First-principles data

According to DFT-PBEsol, the (110) facet of Ti3In (Fm-3m, #225) (slab thickness = 9.3 Å) (remark: doubtful: the cells may differ in a second way, such as a distortion that only some of them made, so their differences needn't come from the stated change) has an E_vac − E_F of 3.87 eV.

At the vdW-DF3-opt1 level, the (11-20) facet of Au3Sb2 (R-3m, #166) (slab thickness = 7.9 Å) shows an E_vac − E_F of 4.94 eV.